Q: What does DD-PBE0 on HSE06 geometries give for a C–C defect pair (CO–CO) in hafnium dioxide (HfO2) (space group Pca21, no. 29) (charge -1, spin 1/2, on the O site with 4 Hf at a mean 2.18 Å and the O site with 4 Hf at a mean 2.18 Å, about C1 symmetry, nucleus: Hf with 6 O at 2.05 to 2.42 Å and 1 C at 2.52 Å, 2.52 Å from the atom with the most spin) (remark: hardly checked against measurements for such a metal; the electron may be partly the host's own; the orbital term is left out, and may be large; the isotropic part lacks core polarization)?
A: The ¹⁷⁷Hf Fermi contact hyperfine interaction is 50.6 MHz and the ¹⁷⁷Hf anisotropic hyperfine parameter b (A∥ = a + 2b) is 6.32 MHz.